DFT results

Within PBE+D3, BGaAlP$_3$ (Imm2, orthorhombic) (remark: doubtful: it includes the strain energy of another functional's geometry) is found to have an E$_f$ of -0.30 eV per atom.
Within r²SCAN+D4, a neutral N vacancy (site 3 of 6) in Ga2AlN3 (Cm) (36-atom cell) is found to have a M$_{tot}$ per cell of 1 Bohr magnetons and a largest atomic spin magnetic moment of 0.069 Bohr magnetons.
Within DFT (LDA), the InAl$_2$As$_2$Sb (100) surface (Imm2, orthorhombic) (6.3 Å thick) is found to have an EA of 4.91 eV.
In experiments on CuGaSe2 (I-42d), the electron affinity is 4 eV. the chalcopyrite copper gallium diselenide (110) surface (8.0 Å thick) was studied in DFT-r2SCAN, where its EA equals 4.08 eV.
EuSrAsI (R3m, rhombohedral) was studied in PET-OMat-S (machine-learned potential) (remark: without LO-TO splitting), where its highest optical phonon frequency at Γ equals 149 cm-1.
Within DFT-PBE, neutral antisite Zn on the Te sublattice in ordered Cd$_{0.5}$Zn$_{0.5}$Te (P$\bar{4}$m2, tetragonal) (pure-element reservoirs, 32-atom supercell) (remark: doubtful: it includes the strain energy of another functional's geometry) is found to have a defect formation energy of 2.74 eV.
Within PBE+D3(BJ), a freestanding sheet of HfPt$_3$S$_3$Se$_5$ (Pm, monoclinic) (number of layers: 2) (remark: doubtful) is found to have an EA of 4.93 eV.
Within DFT-r2SCAN, Sr$_2$HfSnO$_6$ (I4/m, tetragonal) is found to have an E$_f$ of -3.14 eV per atom.